Relaxed structures from a DFT study of atomic Cl adsorbed on Si-terminated PtSi(011) (axes b < a < c) precovered with 15.8 Si per nm²

They can include metastable forms and reference structures, such as a clean host or a free molecule. Learned potentials proposed many of the starting structures, and made any amorphous part.

A slab (ClPt48Si73), relaxed in rev-vdW-DF2 with the first 48 atoms held:
122
Lattice="13.2958 0 0 -5.9615 11.8844 0 0 0 25" pbc="T T F"
Si 6.135 1.099 6
Si 12.101 1.52 6
Si 1.321 4.07 6
Si 7.286 4.491 6
Si -3.494 7.041 6
Si 2.472 7.462 6
Si 4.988 10.012 6
Si -2.342 10.433 6
Pt 3.877 0.831 6.859
Pt 8.06 2.352 6.859
Pt -0.938 3.802 6.859
Pt 3.245 5.323 6.859
Pt 7.544 6.773 6.859
Pt -1.569 8.294 6.859
Pt 2.729 9.744 6.859
Pt 6.912 11.265 6.859
Pt 10.164 0.376 7.21
Pt 1.167 1.826 7.21
Pt 5.35 3.347 7.21
Pt 9.648 4.797 7.21
Pt 0.535 6.318 7.21
Pt 4.834 7.768 7.21
Pt -4.279 9.289 7.21
Pt 0.019 10.739 7.21
Si 7.906 0.108 8.069
Si 10.422 2.658 8.069
Si 3.091 3.079 8.069
Si 5.607 5.629 8.069
Si -1.723 6.051 8.069
Si 0.793 8.601 8.069
Si 6.758 9.022 8.069
Si -4.021 11.572 8.069
Si 4.608 0.151 9.099
Si 7.124 2.701 9.099
Si -0.206 3.122 9.099
Si 2.31 5.672 9.099
Si 8.275 6.093 9.099
Si -2.505 8.643 9.099
Si 3.461 9.065 9.099
Si 5.977 11.615 9.099
Pt 0.567 0.984 9.958
Pt 4.866 2.433 9.958
Pt 9.049 3.955 9.958
Pt 0.051 5.405 9.958
Pt 4.234 6.926 9.958
Pt 8.533 8.376 9.958
Pt -0.58 9.897 9.958
Pt 3.719 11.347 9.958
Pt 6.954 0.437 10.284
Pt 11.143 1.95 10.32
Pt 2.107 3.397 10.252
Pt 6.347 4.926 10.311
Pt -2.705 6.363 10.278
Pt 1.52 7.915 10.344
Pt 5.816 9.366 10.279
Pt -3.294 10.878 10.309
Si 4.07 4.641 11.045
Si 2.892 1.291 11.141
Si 8.884 1.687 11.12
Si -1.927 4.251 11.109
Si 6.593 7.208 11.125
Si -0.75 7.638 11.078
Si 1.787 10.205 11.2
Si 7.742 10.619 11.162
Si -0.412 1.247 12.179
Si 0.757 4.777 12.229
Si 3.232 7.223 12.188
Si 9.27 7.592 12.206
Si -1.539 10.229 12.206
Si 5.561 1.771 12.289
Si 8.013 4.232 12.259
Si 4.448 10.651 12.274
Pt 5.252 8.378 12.948
Pt 1.487 2.57 12.975
Pt -3.851 9.863 13.035
Pt 0.42 11.469 13.039
Pt 10.049 5.467 13.133
Pt 10.694 1.072 13.196
Pt 3.091 4.965 13.223
Pt 1.015 7.016 13.225
Pt 3.53 0.478 13.338
Pt 7.966 1.984 13.346
Pt -1.135 3.568 13.274
Pt -1.715 7.971 13.253
Pt 7.339 6.374 13.366
Pt 6.74 10.887 13.417
Pt 2.586 9.412 13.46
Pt 5.893 3.801 13.745
Si 4.956 6.174 14.138
Si 7.584 8.71 14.121
Si 3.68 2.786 14.167
Si 9.829 3.239 14.204
Si -0.976 5.831 14.232
Si 0.219 9.272 14.189
Si 1.141 0.469 14.344
Si 2.806 11.733 14.255
Si 5.311 0.125 15.23
Si 4.213 8.575 15.291
Si 0.523 2.625 15.384
Si 11.57 1.909 15.496
Si -3.6 9.564 15.57
Si 2.742 5.058 15.743
Si 10.093 5.457 15.716
Si 1.046 6.69 15.744
Si 5.986 10.092 15.683
Si 8.019 6.579 15.817
Si -1.68 8.294 15.793
Si 5.79 2.502 15.892
Si -2.989 11.78 15.856
Si 6.275 5.056 15.971
Si 8.067 1.948 16.063
Si 1.991 9.146 16.18
Si 4.457 6.535 16.534
Si -0.204 10.017 16.54
Si 3.513 2.944 16.562
Si 2.743 11.596 16.62
Si 9.941 3.293 16.677
Si 7.764 8.772 16.661
Si 11.023 0.048 16.834
Si -1.119 6.197 16.75
Si 1.789 1.499 17.196
Cl 11.667 0.32 18.808

A slab (ClPt48Si73), relaxed in rev-vdW-DF2 with the first 48 atoms held:
122
Lattice="13.2958 0 0 -5.9615 11.8844 0 0 0 25" pbc="T T F"
Si 6.135 1.099 6
Si 12.101 1.52 6
Si 1.321 4.07 6
Si 7.286 4.491 6
Si -3.494 7.041 6
Si 2.472 7.462 6
Si 4.988 10.012 6
Si -2.342 10.433 6
Pt 3.877 0.831 6.859
Pt 8.06 2.352 6.859
Pt -0.938 3.802 6.859
Pt 3.245 5.323 6.859
Pt 7.544 6.773 6.859
Pt -1.569 8.294 6.859
Pt 2.729 9.744 6.859
Pt 6.912 11.265 6.859
Pt 10.164 0.376 7.21
Pt 1.167 1.826 7.21
Pt 5.35 3.347 7.21
Pt 9.648 4.797 7.21
Pt 0.535 6.318 7.21
Pt 4.834 7.768 7.21
Pt -4.279 9.289 7.21
Pt 0.019 10.739 7.21
Si 7.906 0.108 8.069
Si 10.422 2.658 8.069
Si 3.091 3.079 8.069
Si 5.607 5.629 8.069
Si -1.723 6.051 8.069
Si 0.793 8.601 8.069
Si 6.758 9.022 8.069
Si -4.021 11.572 8.069
Si 4.608 0.151 9.099
Si 7.124 2.701 9.099
Si -0.206 3.122 9.099
Si 2.31 5.672 9.099
Si 8.275 6.093 9.099
Si -2.505 8.643 9.099
Si 3.461 9.065 9.099
Si 5.977 11.615 9.099
Pt 0.567 0.984 9.958
Pt 4.866 2.433 9.958
Pt 9.049 3.955 9.958
Pt 0.051 5.405 9.958
Pt 4.234 6.926 9.958
Pt 8.533 8.376 9.958
Pt -0.58 9.897 9.958
Pt 3.719 11.347 9.958
Pt 6.964 0.461 10.319
Pt 11.154 1.959 10.278
Pt 2.134 3.425 10.32
Pt 6.34 4.932 10.259
Pt 1.511 7.908 10.283
Pt -3.296 10.873 10.263
Pt -2.667 6.385 10.358
Pt 5.82 9.368 10.369
Si 2.892 1.289 11.065
Si -1.903 4.247 11.124
Si 6.589 7.214 11.106
Si 1.756 10.204 11.104
Si 8.891 1.71 11.196
Si 4.078 4.67 11.182
Si -0.755 7.66 11.215
Si 7.747 10.613 11.233
Si 5.562 1.655 12.193
Si 0.739 4.59 12.191
Si 3.284 7.202 12.206
Si 9.283 7.543 12.221
Si -1.493 10.195 12.216
Si 4.403 10.53 12.207
Si -0.334 1.211 12.27
Si 8.156 4.252 12.271
Pt 10.591 0.911 12.934
Pt 5.741 3.911 12.938
Pt 0.918 6.848 12.93
Pt -3.867 9.829 12.936
Pt 0.481 11.505 13.097
Pt 3.589 0.407 13.179
Pt 1.606 2.574 13.156
Pt 5.234 8.456 13.182
Pt 2.461 9.312 13.243
Pt -1.165 3.37 13.286
Pt 10.104 5.553 13.316
Pt 7.272 6.328 13.281
Pt 7.946 2.113 13.494
Pt 3.099 5.06 13.469
Pt -1.624 8.107 13.554
Pt 6.776 10.887 13.608
Si 3.869 2.726 14.038
Si 7.629 8.602 14.107
Si -0.89 5.735 14.174
Si 2.734 11.675 14.169
Si 1.398 0.284 14.314
Si 9.942 3.234 14.311
Si 5.024 6.231 14.268
Si 0.276 9.384 14.356
Si 11.265 0.25 15.34
Si 1.537 6.181 15.359
Si -2.97 9.36 15.419
Si 6.582 3.059 15.521
Si -1.115 2.394 15.637
Si 7.002 5.387 15.619
Si -2.268 11.584 15.624
Si 0.125 11.69 15.642
Si 1.242 2.243 15.695
Si 2.286 8.444 15.654
Si 4.647 8.423 15.675
Si 10.398 5.464 15.826
Si 3.329 4.861 16.099
Si 6.296 10.097 16.09
Si 8.478 1.879 16.189
Si -1.165 8.057 16.183
Si 4.32 2.697 16.315
Si 8.285 8.776 16.383
Si 3.197 11.505 16.472
Si -0.572 5.78 16.649
Si 5.088 6.34 16.74
Si 10.318 3.304 16.805
Si 0.574 9.597 16.809
Si 8.59 6.53 16.913
Si 2.775 1.159 17.281
Cl 8.575 6.056 18.942

A slab (ClPt48Si73), relaxed in rev-vdW-DF2 with the first 48 atoms held:
122
Lattice="13.2958 0 0 -5.9615 11.8844 0 0 0 25" pbc="T T F"
Si 6.135 1.099 6
Si 12.101 1.52 6
Si 1.321 4.07 6
Si 7.286 4.491 6
Si -3.494 7.041 6
Si 2.472 7.462 6
Si 4.988 10.012 6
Si -2.342 10.433 6
Pt 3.877 0.831 6.859
Pt 8.06 2.352 6.859
Pt -0.938 3.802 6.859
Pt 3.245 5.323 6.859
Pt 7.544 6.773 6.859
Pt -1.569 8.294 6.859
Pt 2.729 9.744 6.859
Pt 6.912 11.265 6.859
Pt 10.164 0.376 7.21
Pt 1.167 1.826 7.21
Pt 5.35 3.347 7.21
Pt 9.648 4.797 7.21
Pt 0.535 6.318 7.21
Pt 4.834 7.768 7.21
Pt -4.279 9.289 7.21
Pt 0.019 10.739 7.21
Si 7.906 0.108 8.069
Si 10.422 2.658 8.069
Si 3.091 3.079 8.069
Si 5.607 5.629 8.069
Si -1.723 6.051 8.069
Si 0.793 8.601 8.069
Si 6.758 9.022 8.069
Si -4.021 11.572 8.069
Si 4.608 0.151 9.099
Si 7.124 2.701 9.099
Si -0.206 3.122 9.099
Si 2.31 5.672 9.099
Si 8.275 6.093 9.099
Si -2.505 8.643 9.099
Si 3.461 9.065 9.099
Si 5.977 11.615 9.099
Pt 0.567 0.984 9.958
Pt 4.866 2.433 9.958
Pt 9.049 3.955 9.958
Pt 0.051 5.405 9.958
Pt 4.234 6.926 9.958
Pt 8.533 8.376 9.958
Pt -0.58 9.897 9.958
Pt 3.719 11.347 9.958
Pt 6.954 0.442 10.273
Pt 11.142 1.963 10.338
Pt 2.116 3.396 10.266
Pt 6.354 4.921 10.298
Pt -2.693 6.358 10.285
Pt 1.514 7.916 10.34
Pt 5.813 9.354 10.292
Pt -3.3 10.869 10.316
Si 4.081 4.643 11.037
Si 8.882 1.699 11.132
Si 6.589 7.205 11.142
Si -0.754 7.642 11.096
Si 7.736 10.618 11.148
Si 2.904 1.282 11.156
Si -1.909 4.252 11.177
Si 1.783 10.207 11.189
Si -0.439 1.276 12.195
Si 0.737 4.718 12.211
Si 3.231 7.206 12.18
Si 9.27 7.622 12.202
Si -1.551 10.259 12.192
Si 4.404 10.604 12.229
Si 5.584 1.801 12.268
Si 8.028 4.292 12.267
Pt 1.515 2.533 13.015
Pt 5.227 8.392 12.983
Pt 0.426 11.504 13
Pt 10.628 0.961 13.141
Pt 10.064 5.517 13.116
Pt -3.844 9.889 13.07
Pt 3.105 4.942 13.207
Pt 0.989 6.965 13.153
Pt -1.688 8.03 13.283
Pt 3.593 0.502 13.379
Pt 8.003 2.044 13.359
Pt -1.137 3.493 13.425
Pt 7.328 6.427 13.388
Pt 6.73 10.912 13.379
Pt 2.558 9.389 13.455
Pt 5.892 3.831 13.684
Si 4.937 6.178 14.139
Si -0.977 5.846 14.228
Si 7.57 8.748 14.176
Si 0.206 9.325 14.193
Si 1.252 0.385 14.254
Si 3.72 2.81 14.28
Si 9.868 3.299 14.262
Si 2.672 11.72 14.285
Si 5.549 0.156 15.25
Si 0.737 3.146 15.347
Si 4.218 8.58 15.339
Si 10.945 0.345 15.626
Si -3.601 9.552 15.591
Si 2.604 4.953 15.703
Si 10.067 5.666 15.657
Si 1.032 6.678 15.686
Si 5.992 10.104 15.726
Si 5.932 2.581 15.84
Si -1.628 8.358 15.844
Si -2.699 11.659 15.804
Si 11.809 2.514 15.873
Si 7.963 6.744 15.858
Si 8.209 2.047 16.038
Si 6.288 5.125 15.994
Si 1.943 8.894 16.062
Si 4.378 6.491 16.523
Si 1.892 1.464 16.613
Si -0.068 10.062 16.594
Si 3.677 3.027 16.737
Si 2.883 11.736 16.663
Si 9.881 3.584 16.784
Si -1.106 6.23 16.776
Si 7.78 8.921 16.829
Cl 0.846 0.78 18.288

A slab (ClPt48Si73), relaxed in rev-vdW-DF2 with the first 48 atoms held:
122
Lattice="13.2958 0 0 -5.9615 11.8844 0 0 0 25" pbc="T T F"
Si 6.135 1.099 6
Si 12.101 1.52 6
Si 1.321 4.07 6
Si 7.286 4.491 6
Si -3.494 7.041 6
Si 2.472 7.462 6
Si 4.988 10.012 6
Si -2.342 10.433 6
Pt 3.877 0.831 6.859
Pt 8.06 2.352 6.859
Pt -0.938 3.802 6.859
Pt 3.245 5.323 6.859
Pt 7.544 6.773 6.859
Pt -1.569 8.294 6.859
Pt 2.729 9.744 6.859
Pt 6.912 11.265 6.859
Pt 10.164 0.376 7.21
Pt 1.167 1.826 7.21
Pt 5.35 3.347 7.21
Pt 9.648 4.797 7.21
Pt 0.535 6.318 7.21
Pt 4.834 7.768 7.21
Pt -4.279 9.289 7.21
Pt 0.019 10.739 7.21
Si 7.906 0.108 8.069
Si 10.422 2.658 8.069
Si 3.091 3.079 8.069
Si 5.607 5.629 8.069
Si -1.723 6.051 8.069
Si 0.793 8.601 8.069
Si 6.758 9.022 8.069
Si -4.021 11.572 8.069
Si 4.608 0.151 9.099
Si 7.124 2.701 9.099
Si -0.206 3.122 9.099
Si 2.31 5.672 9.099
Si 8.275 6.093 9.099
Si -2.505 8.643 9.099
Si 3.461 9.065 9.099
Si 5.977 11.615 9.099
Pt 0.567 0.984 9.958
Pt 4.866 2.433 9.958
Pt 9.049 3.955 9.958
Pt 0.051 5.405 9.958
Pt 4.234 6.926 9.958
Pt 8.533 8.376 9.958
Pt -0.58 9.897 9.958
Pt 3.719 11.347 9.958
Pt 6.951 0.44 10.274
Pt 2.114 3.396 10.264
Pt 6.344 4.92 10.305
Pt -2.69 6.359 10.285
Pt 1.513 7.918 10.338
Pt 5.809 9.346 10.277
Pt -3.289 10.872 10.324
Pt 11.141 1.968 10.357
Si 8.877 1.697 11.13
Si 4.07 4.648 11.062
Si 6.599 7.199 11.144
Si -0.754 7.647 11.101
Si 7.742 10.609 11.082
Si 2.902 1.295 11.17
Si -1.904 4.258 11.18
Si 1.774 10.21 11.197
Si -0.422 1.286 12.189
Si 0.747 4.72 12.223
Si 3.234 7.217 12.174
Si 9.285 7.635 12.204
Si -1.555 10.275 12.196
Si 4.38 10.617 12.23
Si 5.555 1.8 12.27
Si 8.035 4.294 12.256
Pt 1.544 2.604 13.033
Pt 5.232 8.395 12.954
Pt 0.4 11.519 13.013
Pt 10.07 5.522 13.108
Pt 1.003 6.951 13.15
Pt -3.822 9.906 13.11
Pt 10.648 0.946 13.19
Pt 3.153 4.986 13.265
Pt -1.674 8.034 13.297
Pt 6.729 10.861 13.268
Pt 3.552 0.545 13.42
Pt 8.013 2.031 13.359
Pt -1.148 3.479 13.426
Pt 7.348 6.433 13.396
Pt 2.548 9.389 13.463
Pt 5.898 3.82 13.635
Si 1.202 0.305 14.199
Si 9.852 3.312 14.246
Si -0.965 5.823 14.21
Si 4.973 6.241 14.156
Si 7.592 8.753 14.166
Si 0.197 9.343 14.198
Si 3.703 2.844 14.323
Si 2.653 11.717 14.309
Si 5.523 0.154 15.278
Si 0.667 2.335 15.327
Si 4.234 8.624 15.316
Si 10.123 5.684 15.649
Si 10.844 0.319 15.693
Si 1.021 6.53 15.679
Si -3.593 9.608 15.651
Si 6.013 10.145 15.658
Si 11.723 2.467 15.836
Si 6.016 2.594 15.779
Si 2.92 5.153 15.793
Si -2.741 11.74 15.841
Si 6.419 5.174 15.896
Si 8.054 6.821 15.858
Si -1.611 8.4 15.858
Si 1.925 8.766 16.018
Si 8.262 2.058 16.059
Si 4.605 6.629 16.592
Si -0.009 10.054 16.623
Si 3.896 3.206 16.748
Si 2.789 11.721 16.701
Si 9.897 3.628 16.814
Si -1.112 6.289 16.821
Si 2.238 1.647 16.949
Si 7.764 8.973 16.861
Cl 1.281 1.079 18.711

A slab (ClPt48Si73), relaxed in rev-vdW-DF2 with the first 48 atoms held:
122
Lattice="13.2958 0 0 -5.9615 11.8844 0 0 0 25" pbc="T T F"
Si 6.135 1.099 6
Si 12.101 1.52 6
Si 1.321 4.07 6
Si 7.286 4.491 6
Si -3.494 7.041 6
Si 2.472 7.462 6
Si 4.988 10.012 6
Si -2.342 10.433 6
Pt 3.877 0.831 6.859
Pt 8.06 2.352 6.859
Pt -0.938 3.802 6.859
Pt 3.245 5.323 6.859
Pt 7.544 6.773 6.859
Pt -1.569 8.294 6.859
Pt 2.729 9.744 6.859
Pt 6.912 11.265 6.859
Pt 10.164 0.376 7.21
Pt 1.167 1.826 7.21
Pt 5.35 3.347 7.21
Pt 9.648 4.797 7.21
Pt 0.535 6.318 7.21
Pt 4.834 7.768 7.21
Pt -4.279 9.289 7.21
Pt 0.019 10.739 7.21
Si 7.906 0.108 8.069
Si 10.422 2.658 8.069
Si 3.091 3.079 8.069
Si 5.607 5.629 8.069
Si -1.723 6.051 8.069
Si 0.793 8.601 8.069
Si 6.758 9.022 8.069
Si -4.021 11.572 8.069
Si 4.608 0.151 9.099
Si 7.124 2.701 9.099
Si -0.206 3.122 9.099
Si 2.31 5.672 9.099
Si 8.275 6.093 9.099
Si -2.505 8.643 9.099
Si 3.461 9.065 9.099
Si 5.977 11.615 9.099
Pt 0.567 0.984 9.958
Pt 4.866 2.433 9.958
Pt 9.049 3.955 9.958
Pt 0.051 5.405 9.958
Pt 4.234 6.926 9.958
Pt 8.533 8.376 9.958
Pt -0.58 9.897 9.958
Pt 3.719 11.347 9.958
Pt 6.968 0.46 10.323
Pt 11.156 1.956 10.281
Pt 2.126 3.418 10.31
Pt 6.348 4.933 10.264
Pt 1.506 7.906 10.298
Pt -3.305 10.87 10.263
Pt -2.671 6.381 10.354
Pt 5.828 9.381 10.386
Si 2.886 1.284 11.048
Si -1.906 4.245 11.122
Si 4.089 4.659 11.133
Si 6.585 7.221 11.12
Si 1.758 10.204 11.108
Si 8.897 1.71 11.198
Si -0.756 7.653 11.21
Si 7.744 10.626 11.274
Si 5.569 1.648 12.181
Si 0.72 4.604 12.194
Si 3.284 7.215 12.204
Si 9.258 7.533 12.215
Si -1.495 10.192 12.213
Si 4.414 10.536 12.212
Si -0.344 1.204 12.27
Si 8.156 4.255 12.276
Pt 10.604 0.909 12.946
Pt 5.761 3.9 12.942
Pt -3.875 9.803 12.928
Pt 0.928 6.854 12.973
Pt 3.589 0.402 13.145
Pt 1.582 2.551 13.13
Pt 0.487 11.508 13.106
Pt 5.237 8.48 13.205
Pt 2.466 9.322 13.249
Pt -1.174 3.382 13.29
Pt 10.088 5.554 13.312
Pt 7.25 6.332 13.305
Pt 3.093 5.011 13.351
Pt 7.961 2.104 13.494
Pt -1.633 8.09 13.53
Pt 6.825 10.927 13.706
Si 3.872 2.718 14.011
Si 7.619 8.606 14.137
Si -0.907 5.736 14.197
Si 4.97 6.218 14.209
Si 2.747 11.677 14.18
Si 9.941 3.238 14.321
Si 0.261 9.38 14.338
Si 1.446 0.386 14.412
Si 11.295 0.275 15.365
Si 1.433 6.289 15.401
Si -3.043 9.318 15.383
Si 6.542 3.023 15.49
Si 6.872 5.363 15.646
Si -2.335 11.524 15.575
Si 0.047 11.718 15.617
Si -1.104 2.437 15.664
Si 1.286 2.602 15.724
Si 4.62 8.379 15.694
Si 2.266 8.515 15.685
Si 10.328 5.486 15.826
Si 3.004 4.639 15.933
Si 6.266 10.069 16.117
Si 8.461 1.887 16.194
Si -1.218 8.079 16.171
Si 4.291 2.606 16.311
Si 8.249 8.763 16.432
Si 3.222 11.521 16.485
Si 4.835 6.196 16.646
Si -0.655 5.813 16.678
Si 10.293 3.324 16.805
Si 0.508 9.639 16.797
Si 8.485 6.499 16.913
Si 2.581 1.087 17.147
Cl 8.487 6.021 18.943

A slab (Pt48Si73), relaxed in rev-vdW-DF2 with the first 48 atoms held:
121
Lattice="13.2958 0 0 -5.9615 11.8844 0 0 0 25" pbc="T T F"
Si 6.135 1.099 6
Si 12.101 1.52 6
Si 1.321 4.07 6
Si 7.286 4.491 6
Si -3.494 7.041 6
Si 2.472 7.462 6
Si 4.988 10.012 6
Si -2.342 10.433 6
Pt 3.877 0.831 6.859
Pt 8.06 2.352 6.859
Pt -0.938 3.802 6.859
Pt 3.245 5.323 6.859
Pt 7.544 6.773 6.859
Pt -1.569 8.294 6.859
Pt 2.729 9.744 6.859
Pt 6.912 11.265 6.859
Pt 10.164 0.376 7.21
Pt 1.167 1.826 7.21
Pt 5.35 3.347 7.21
Pt 9.648 4.797 7.21
Pt 0.535 6.318 7.21
Pt 4.834 7.768 7.21
Pt -4.279 9.289 7.21
Pt 0.019 10.739 7.21
Si 7.906 0.108 8.069
Si 10.422 2.658 8.069
Si 3.091 3.079 8.069
Si 5.607 5.629 8.069
Si -1.723 6.051 8.069
Si 0.793 8.601 8.069
Si 6.758 9.022 8.069
Si -4.021 11.572 8.069
Si 4.608 0.151 9.099
Si 7.124 2.701 9.099
Si -0.206 3.122 9.099
Si 2.31 5.672 9.099
Si 8.275 6.093 9.099
Si -2.505 8.643 9.099
Si 3.461 9.065 9.099
Si 5.977 11.615 9.099
Pt 0.567 0.984 9.958
Pt 4.866 2.433 9.958
Pt 9.049 3.955 9.958
Pt 0.051 5.405 9.958
Pt 4.234 6.926 9.958
Pt 8.533 8.376 9.958
Pt -0.58 9.897 9.958
Pt 3.719 11.347 9.958
Pt 6.962 0.462 10.32
Pt 11.155 1.959 10.283
Pt 2.137 3.431 10.33
Pt 6.335 4.928 10.254
Pt 1.513 7.905 10.285
Pt 5.81 9.37 10.35
Pt -3.291 10.874 10.255
Pt -2.664 6.389 10.354
Si 2.894 1.291 11.074
Si -1.903 4.25 11.122
Si 6.579 7.215 11.077
Si 1.751 10.203 11.101
Si 8.896 1.702 11.197
Si 4.074 4.671 11.201
Si -0.748 7.652 11.223
Si 7.749 10.608 11.205
Si 5.565 1.65 12.201
Si 0.746 4.594 12.212
Si 3.271 7.186 12.218
Si 9.293 7.556 12.214
Si -1.486 10.189 12.224
Si 4.39 10.531 12.208
Si -0.336 1.214 12.267
Si 8.16 4.236 12.261
Pt 10.585 0.907 12.948
Pt 5.735 3.91 12.94
Pt 0.899 6.853 12.95
Pt -3.865 9.851 12.929
Pt 0.485 11.498 13.107
Pt 3.599 0.401 13.187
Pt 1.608 2.57 13.174
Pt 7.274 6.311 13.217
Pt 5.222 8.446 13.156
Pt 2.456 9.306 13.24
Pt -1.169 3.361 13.276
Pt 10.111 5.552 13.283
Pt 7.955 2.109 13.49
Pt 3.095 5.07 13.507
Pt 6.761 10.876 13.549
Pt -1.643 8.108 13.56
Si 3.872 2.72 14.048
Si 7.608 8.589 14.023
Si -0.914 5.721 14.195
Si 2.734 11.669 14.186
Si 1.394 0.23 14.27
Si 9.938 3.251 14.3
Si 5.084 6.211 14.285
Si 0.28 9.354 14.355
Si 11.281 0.221 15.371
Si 1.606 6.162 15.419
Si 6.63 3.169 15.505
Si -2.954 9.314 15.482
Si -1.132 2.393 15.635
Si 7.219 5.485 15.638
Si 2.346 8.434 15.648
Si -2.28 11.575 15.643
Si 1.221 2.121 15.681
Si 4.714 8.456 15.673
Si 0.122 11.662 15.652
Si 10.182 5.556 15.837
Si 3.485 4.935 16.143
Si 6.41 10.087 16.056
Si 8.457 1.867 16.18
Si -1.127 8.001 16.193
Si 4.385 2.735 16.304
Si 8.269 8.546 16.266
Si 3.206 11.498 16.485
Si -0.551 5.697 16.585
Si 5.256 6.4 16.742
Si 10.283 3.337 16.759
Si 0.604 9.562 16.792
Si 2.837 1.214 17.301
Si 8.578 6.461 17.397
